At the transition-state theory on r2SCAN+rVV10 level, the reaction [C6H5N]H* + SiH2I2 → [C6H5N]SiH2I* + HI at a full inhibitor layer of aniline (bound by aniline → C6H6N* + ½ H2; 2.7 per nm²) on bare tungsten(110) (1.48 nm² slab cell, gas phase at 10 Pa) (remark: not checked against measurements; from a constrained structure, not a true saddle; other bonds change too; with estimated vibrations) shows a log10 of the site-normalized net reaction rate in s⁻¹ at 250 °C, with competing channels neglected of 4.1.